First-principles data

compound; space group; functional; bulk modulus [GPa]
Be2SnSiAs4; I-4; r²SCAN; 75